DFT results

Task: estimate the DFT-PBEsol result for neutral O in an interstitial position in Pt$_5$Rh$_3$ in I4/mmm, #139 (32-atom cell).
Answer: greatest distance moved by any host atom 0.265 Å

Task: estimate the DFT-PBEsol result for the (1 1 0) surface of CsCl-type CoFe (9.9 Å film).
Answer: mean NN distance 2.386 Å, slab thickness between the outermost nuclei 7.965 Å and minimum interatomic distance 2.327 Å

Q: What does WC give for a 2D sheet of Nb$_2$SSe$_3$ (remark: doubtful)?
A: The DOS within ~0.4 eV of E$_F$ is 0.670 states/eV per atom.

Task: estimate the DFT (r2SCAN) result for the (1 0 0) surface of W$_2$Mo in Cmmm, #65 (9.0 Å film) (remark: doubtful: it includes the strain energy of another functional's geometry).
Answer: E$_{surf}$ 3.37 J/m²

Q: What does r²SCAN+rVV10 give for Y$_3$Pd$_4$ in R$\bar{3}$, #148?
A: The DOS within ~0.4 eV of E$_F$ is 0.486 states/eV per atom.

Task: estimate the DFT-PBEsol result for Hf at the Y position in YSc$_4$N$_5$ in I4/mmm, #139 (1 in 5).
Answer: DOS within ~0.4 eV of E$_F$ 0.069 states/eV per atom

Q: What does optB86b-vdW give for the (1 0 0) surface of LaPd$_2$As$_2$ in I4/mmm, #139 (8.7 Å film) (remark: doubtful: it includes the strain energy of another functional's geometry)?
A: The E$_{surf}$ is 1.29 J/m².

Task: estimate the r²SCAN+rVV10 result for the (0 0 1) surface of Nb$_3$Mo$_4$ in C2/m, #12 (21.3 Å film) (remark: doubtful: it includes the strain energy of another functional's geometry).
Answer: E$_{surf}$ 3.39 J/m²

Task: estimate the PBE+D3(BJ) result for the (11$\bar{2}$0) surface of CaFCl in P6$_3$/mmc, #194 (5.9 Å film).
Answer: E$_{vac}$ − E$_{CBM}$ 1.90 eV

Task: estimate the hybrid DFT (HSE06) result for the (001) surface of pyrite-type RuS2 in Pa-3 (8.4 Å film).
Answer: theoretical lowest direct band-gap energy E$_{dir}$ 1.962 eV
Measurements on bulk RuS2 (Pa-3) find a smallest direct gap of 1.85 eV.

Task: estimate the DFT (LDA) result for the (0 1 0) surface of TiGeSi in C2/c, #15 (8.3 Å film).
Answer: DOS within ~0.2 eV of E$_F$ 0.550 states/eV per atom

Task: estimate the DFT-PBEsol result for ScSiGeNbO8 in I-4m2.
Answer: theoretical density 4.699 g/cm³, mean NN distance 1.751 Å, lattice constant a 6.545 Å, c-axis length 6.049 Å, average bond length from Si to its 4 closest atoms 1.638 Å and average bond length from Ge to its 4 closest atoms 1.738 Å